## Ge2COS in Cc, +1.5% biaxial strain in the (001) plane, other dimensions held
GGA-PBE results
harmonic mean of the directional hole effective masses: 1.595 m₀
strain energy Es: 2.687 meV per atom
average in-plane stress (σxx + σyy)/2 (tensile > 0): 1.723 GPa

## 2H delafossite YCuO₂, at 3 GPa
r2SCAN+rVV10 results
remark: doubtful
harmonic mean of the directional hole effective masses: 4.517 m₀